r2SCAN meta-GGA run on La2MnSnSe5 [Cmc21] finished: mean spins with what they induce (Mn) = 4.9 μB
r2SCAN+U run on K2NiF4-type Sr2FeO4 finished: plasma frequency = 2.44 eV, rms Fermi velocity = 5.86 ×10⁵ m/s, resistivity times mean free path = 49.3 ×10⁻¹⁶ Ω m², lowest plasma frequency = 0.74 eV, highest plasma frequency = 2.94 eV, resistivity times mean free path along best axis = 34.1 ×10⁻¹⁶ Ω m²
r2SCAN+rVV10 run on RaGdCuSe3 [Cmcm] finished: field gradient Vzz (Cu) = -1.06 ×10²¹ V/m², field gradient's asymmetry (Cu) = 0.31, quadrupole coupling size (Cu) = 5.66 MHz, highest NQR line (Cu) = 2.88 MHz
r2SCAN meta-GGA run on GdIrH3 [Cmcm] finished: energy of formation = -0.68 eV per atom
r2SCAN meta-GGA run on CaPtAu3 [Cmcm] finished: colour CIELAB (L*) = 78, colour CIELAB (a*) = 0.00, colour CIELAB (b*) = 3, colour CIELAB (C*) = 3
r2SCAN meta-GGA run on Cr2RuC [R3m] finished: largest spin moment within a sphere = 1.23 μB
r2SCAN meta-GGA run on α-ThC2 [C2/c] finished: unscreened plasma energy of free electrons = 5.83 eV, least unscreened plasma energy over polarisations = 3.74 eV, lowest plasmon = 15.61 eV, plasmonic quality −ε1/ε2 at 633 nm = 0.48, sunlight absorbed by an opaque piece = 32 %, daylight through a 10 nm film = 44 %
r2SCAN meta-GGA run on Nd3Rh4Sn13 [Pm-3n] finished: energy of formation = -0.58 eV per atom
r2SCAN meta-GGA run on Pd3GeSe [Pmc21] finished: energy of formation = -0.35 eV per atom
r2SCAN meta-GGA run on LaPd6Zn [P4/mmm] finished: electrons per atom (filled shells, Zn 3d) = 10, band centre from the Fermi level (filled shells, Zn 3d) = -6.78 eV
r2SCAN meta-GGA run on SrIrGeSi2 [I4mm] finished: interband ε2 (3 eV) = 14, interband ε2 (5 eV) = 8.8
r2SCAN+rVV10 run on Ba2Pd2Bi [C2/c] finished: mean interband ε2 from 800 to 2500 nm = 18
r2SCAN meta-GGA run on Eu2O2Br [C2/m] finished: electrons per atom (filled shells, Eu 5d) = 1.1, band centre from the Fermi level (filled shells, Eu 5d) = -4.03 eV, electrons per atom (filled shells, Eu 4f) = 6.5, band centre from the Fermi level (filled shells, Eu 4f) = -0.66 eV, electrons per atom (filled shells, O 2p) = 4.8, band centre from the Fermi level (filled shells, O 2p) = -3.52 eV
r2SCAN+rVV10 run on CsK2Sb [Fm-3m] finished: energy above hull = 0.0 meV/atom, cohesive energy = 1.95 eV/atom, density = 3.54 g/cm³, formation energy with spin-orbit coupling = -0.596 eV/atom
r2SCAN+rVV10 run on Zr2Sb2S7 [Imm2] finished: mean Bader basin volume (Zr) = 12.8 Å³, mean Bader basin volume (Sb) = 26.9 Å³, mean Bader basin volume (S) = 26.4 Å³
GW (G₀W₀@r2SCAN) run on Ag2HfS3 [Cmce] finished: calculated least direct gap = 2.30 eV, quasiparticle weight at valence top = 0.76, quasiparticle weight at conduction bottom = 0.77, calculated band gap with spin-orbit coupling = 1.96 eV, calculated least direct gap with spin-orbit coupling = 2.29 eV